With revPBE, we obtain for the (111) surface of L12 MnPt3 (Pm-3m) (6.7 Å film) (remark: doubtful: it includes the strain energy of another functional's geometry) a surface energy of 1.42 J/m².

With PET-OMat-S (machine-learned potential), we obtain for ordered In0.5Ga0.5P (11-20) (P3m1) (8.0 Å thick layer) a surface energy of 0.52 J/m².

Calculations on the (10-10) surface of NiAs-type MnSb (P63/mmc) (14.2 Å film) with PET-OMat-S (machine-learned potential) yield a surface energy of 0.78 J/m².

With PBE, we obtain for the (010) facet of platinum germanide Pt3Ge (C2/m) (11.7 Å thick layer) (remark: doubtful: it includes the strain energy of another functional's geometry) a surface energy of 1.61 J/m².

With r2SCAN, we obtain for the (110) surface of rock-salt TiN (Fm-3m) (13.4 Å film) a surface energy of 2.95 J/m².

With PBEsol, we obtain for the (010) facet of platinum nickel silicide PtNiSi2 (Pmc21) (11.7 Å thick layer) (remark: doubtful: it includes the strain energy of another functional's geometry) a surface energy of 2.31 J/m².

Calculations on the (100) facet of titanium molybdenum silicide TiMoSi2 (Imm2) (9.2 Å thick layer) with LDA (remark: doubtful: it includes the strain energy of another functional's geometry) yield a surface energy of 2.36 J/m².

Calculations on the (11-20) facet of tungsten molybdenum nitride W2MoN3 (P-6m2) (5.7 Å thick layer) with PBE (remark: doubtful: it includes the strain energy of another functional's geometry) yield a surface energy of 1.88 J/m².